DFT results

* ordered Rb0.5Li0.5O (space group P2_1/m): DFT (r2SCAN) volumetric mass density 3.43 g/cc, E_hull (compound itself excluded from the hull) 49 meV per atom, crystal binding energy relative to isolated atoms 3.33 eV atom⁻¹
* α-Cu3V2O8 (space group P-1), (012) surface: r2SCAN+U surface energy 0.82 J/m²